First-principles data

| Crystal | Symmetry | Method | Result |
|---|---|---|---|
| Pt$_{2}$Mg$_{2}$Ca | I4/mmm, No. 139 | r2SCAN | lightness (L*) 77; CIELAB a* -2; b* -2; CIE 1976 a,b chroma 3 |
| GaCo$_{3}$Sc$_{4}$ | P4/mmm, No. 123 | r2SCAN | unscreened free-electron (Drude) plasma energy 4.08 eV; minimum principal-axis bare plasma energy ħω_p,min 3.94 eV; lowest plasmon frequency 13.88 eV; total solar absorptance of an opaque surface 50 %; daylight transmittance of a 10 nm film 30 %; hyperbolic bandwidth 0.00 eV |